Simulation summary

- bare (10-10) face of AlN, reaction PH3(g) → PH2* + H* (dissociative adsorption; PH2 goes to the Al atom and H to the N atom) at two top atoms that face each other across a trough (bare Al and bare N), 1.23 nm² cell: r2SCAN+rVV10 saddle-point distance R(P···Al) of the bond formed in the reaction 2.44 Å, saddle-point distance R(H···N) of the bond formed in the reaction 1.67 Å, saddle-point distance R(P···H) of the bond broken in the reaction 1.52 Å, lower bound for the imaginary frequency ν‡ at the saddle point 549 cm^-1